Within HISS, ordered GaP₀.₆Sb₀.₄ (space group R3m, No. 160) ((112̄0) biaxial strain, ε = +2%) is found to have a cell volume per atom of 23.9 Å3/atom.